{"formula": "one iodine atom incorporated on the silicon sublattice in the outermost plane of the silicon-terminated (110) face of Mo3Si", "xc": "rev-vdW-DF2", "height h of I above the top atoms of the bare surface [Å]": 0.63, "Δr(I) relative to the lattice site [Å]": 0.65, "minimum I–Mo interatomic distance [Å]": 2.91, "Bader net atomic charge Q(I) [e]": -0.37, "maximal displacement magnitude among host atoms [Å]": 0.10}
{"formula": "substitutional I on one Si site 5.3 Å below the Si-terminated ZrSi2(021) surface", "case": "axes c < a < b", "xc": "rev-vdW-DF2", "height h of I above the top atoms of the bare surface [Å]": -5.20, "Δr(I) relative to the lattice site [Å]": 0.10, "minimum I–Zr interatomic distance [Å]": 2.85, "minimum I–Si interatomic distance [Å]": 2.87, "Bader net atomic charge Q(I) [e]": -0.53, "maximal displacement magnitude among host atoms [Å]": 0.36}